First-principles data

Task: estimate the r2SCAN0 result for Be31FeO32 (space group Fmm2).
Answer: calculated density 3.08 g cm⁻³ and energy relative to the most stable decomposition products 39 meV/atom

Q: What does DFT-HSE06 give for monoclinic MnAsS3 (space group C2/m, No. 12)?
A: The computed minimum direct energy gap is 2.45 eV and the computed band gap including spin-orbit coupling is 2.35 eV.

Q: What does r2SCAN+rVV10 give for monoclinic TlLi2Br5 (space group Cm, No. 8)?
A: The volume is 34.1 Å³ per atom.

Q: What does the Bethe-Salpeter equation (on r2SCAN's bands) give for CrVO4-type VInO4 (gap: HSE06)?
A: The S_1 exciton binding energy (BSE) is 1.385 eV, the energy difference ΔE between the first non-dark singlet state and the lowest singlet state is 0.000 meV and the exciton singlet–triplet splitting is 438.0 meV.

Task: estimate the DFT-r2SCAN result for an orthorhombic Pd2Dy2Ge3(010) slab (space group Cmcm, No. 63).
Answer: E_ad (intact H2, r2SCAN) -0.26 eV

Q: What does r2SCANh give for monoclinic Ta12GaBi3O36 (space group Cm, No. 8) (spin-paired calculation)?
A: The computed VBM–CBM gap is 4.21 eV.

Task: estimate the r2SCANh result for trigonal HfZnN2 (space group P3m1, No. 156).
Answer: computed minimum direct energy gap 3.67 eV, calculated density 9.39 g cm⁻³ and energy relative to the most stable decomposition products -73 meV/atom

Q: What does r2SCAN+rVV10 give for a B1 BiY(001) slab?
A: The E_vac − E_F is 4.00 eV.

Task: estimate the r2SCAN+rVV10 result for tetragonal ZnK2F4 (space group I4/mmm, No. 139).
Answer: computed VBM–CBM gap 5.05 eV

Q: What does DFT-r2SCAN give for monoclinic PtPdSi2 (space group P2_1/m, No. 11)?
A: The incompressibility is 175 GPa.

Q: What does r2SCAN+rVV10 give for the (011) surface of realgar (As4S4) (space group P21/c)?
A: The surface energy σ is 0.17 J/m^2.

Q: What does DFT-r2SCAN give for hexagonal TaHfSc2N4 (space group P-6m2, No. 187)?
A: The calculated density is 9.47 g cm⁻³, the energy relative to the most stable decomposition products is 49 meV/atom, the cohesive energy per atom is 7.13 eV/atom and the total density of states (TDOS) at E_F is 0.24 per eV per atom.

Q: What does DFT-r2SCAN give for CaIrB (space group Pnma)?
A: The heat of formation is -0.51 eV/atom.

Q: What does DFT-r2SCAN give for the (10-11) surface of CePt4B (space group P6/mmm)?
A: The surface energy σ is 1.51 J/m^2.

Task: estimate the DFT-r2SCAN result for a tetragonal AuRh2Hf(111) slab (space group P4/mmm, No. 123).
Answer: E_vac − E_F 4.78 eV

Q: What does DFT-HSE06 give for rhombohedral Rh7Mn6CoLa2O24 (space group R-3, No. 148)?
A: The net magnetization is 0.00 μB/atom.

Task: estimate the DFT-r2SCAN result for a spinel ZnY2Se4(100) slab (remark: may be polar).
Answer: surface energy σ 0.64 J/m^2

Q: What does DFT-r2SCAN give for cubic Pt7Rh (space group Fm-3m, No. 225)?
A: The calculated density is 20.11 g cm⁻³, the energy relative to the most stable decomposition products is 10 meV/atom, the cohesive energy per atom is 5.63 eV/atom and the total density of states (TDOS) at E_F is 1.37 per eV per atom.

Q: What does DFT-HSE06 give for CuZn2InSe4 (space group I-42m)?
A: The computed minimum direct energy gap is 1.48 eV.

Task: estimate the r2SCAN+rVV10 result for ZnAlPS (space group R3m).
Answer: shear modulus G 44 GPa and Young's modulus of elasticity 112 GPa

Task: estimate the DFT-r2SCAN result for hexagonal Cu2Ni3La (space group P6/mmm, No. 191).
Answer: incompressibility 136 GPa

Q: What does DFT-HSE06 give for rhombohedral Lu4Ca3O9 (space group R3, No. 146)?
A: The computed minimum direct energy gap is 5.42 eV.

Task: estimate the DFT-r2SCAN result for LiNiCoS4 (space group Imma) (no spin).
Answer: heat of formation -0.65 eV/atom

Q: What does DFT-r2SCAN give for a monoclinic IrRhLa3(001) slab (space group C2/m, No. 12)?
A: The E_vac − E_F is 2.51 eV.

Task: estimate the DFT-r2SCAN result for orthorhombic Sn2Cs2O3 (space group Pnma, No. 62).
Answer: high-frequency dielectric constant ε_∞ (r2SCAN) 3.64

Task: estimate the DFT-r2SCAN result for an orthorhombic Nb3Nd2Si4(001) slab (space group Pnma, No. 62).
Answer: E_vac − E_F 3.75 eV

Q: What does DFT-r2SCAN give for tetragonal MgY2Ge2 (space group P4/mbm, No. 127)?
A: The heat of formation is -0.88 eV/atom.

Task: estimate the DFT-r2SCAN result for Fe4CoAl5 (space group P4/mmm).
Answer: max. atomic moment 2.18 μ_B, volume magnetization μ_0M 0.00 T, absolute DOS spin polarization at E_F 0.00 % and magnetic energy difference ΔE = E_other − E_FM (lowest-energy other order) -51 meV per magnetic atom

Q: What does DFT-r2SCAN give for trigonal Cd2BaO3 (space group P-3m1, No. 164)?
A: The calculated density is 7.42 g cm⁻³, the energy relative to the most stable decomposition products is 120 meV/atom and the cohesive energy per atom is 3.77 eV/atom.

Q: What does r2SCAN+rVV10 give for cubic Zn16Cu7Hf6 (space group Fm-3m, No. 225)?
A: The net magnetization is 0.00 μB/atom.

Q: What does DFT-r2SCAN give for the (101) surface of Sr2SnO4 (space group Pbam)?
A: The surface energy σ is 0.81 J/m^2.

Task: estimate the DFT-r2SCAN result for orthorhombic Nb3Sc2Si3 (space group Amm2, No. 38).
Answer: average vacancy-set energy 2.64 eV